{"formula": "fourth transition state in the aqueous cleavage of the Si-O bond of Si(OH)F2-OSiH3 (a cluster model of SiO2) by NH2OH (by its O)", "case": "3 further explicit waters, etchant at 1 mol/L, associative path; at this point: Si-O breaks", "xc": "ωB97M-V/SMD//B3LYP-D4", "Si-O Wiberg bond order (bond to the leaving group)": 0.19, "intrinsic atomic orbital charge on the central Si [e]": 1.92, "intrinsic atomic orbital charge on the leaving O [e]": -0.86}